{"formula": "β-Si₃N₄(0001) surface terminated with 6.0 NH₂ and 6.0 NH per nm²", "case": "band of the Si-N stretch of NH2 bonded to Hf and Si (4 modes per cell) at the reacting site after the step N-H* + Hf(OMe)4 → N-Hf(OMe)3* + MeOH, 1.5 nm² cell", "xc": "DFT (PBEsol)", "remark": "the product may have lower forms", "mean length of the stretching bonds [Å]": 1.754}
{"formula": "V_Ge center in the near-interface region of SiO₂-on-Si₀.₅Ge₀.₅(001) with Si₀.₅Ge₀.₅ strained in plane to Si", "case": "4.9 Å into the Si0.5Ge0.5 from interface 1, at a site bonded to 2 Ge + 2 Si", "xc": "hybrid DFT (HSE06)", "remark": "one site in one model", "net spin moment (charge state 0) [μB]": 0.00, "shortest distance across the vacancy, Si-Ge (charge state 0) [Å]": 2.97}
{"formula": "CH3CH2I adsorbed on Rh(111) precovered with 1.3 hfac per nm²", "case": "1.57 nm² cell, hfac: hexafluoroacetylacetonate", "xc": "optB88-vdW//rev-vdW-DF2", "remark": "the same calculation in rev-vdW-DF2 missed its lab check on clean surfaces; the clean surface's cell may differ in width", "change in adsorption energy from the clean surface (positive if weaker) [eV]": -0.34}
{"formula": "*Ir(CH₂CHCH₂)₃ → *Ir(CH₂CHCH₂)₂(CH₂CCH₂) + *H on CH₂CHCH₂*-precovered Ir(111), 1.9 CH₂CHCH₂* nm⁻²", "case": "1.61 nm² cell", "xc": "optB88-vdW//rev-vdW-DF2", "remark": "the same calculation in rev-vdW-DF2 missed its lab check on clean surfaces' barriers", "activation barrier from the adsorbed reactant [eV]": 0.50}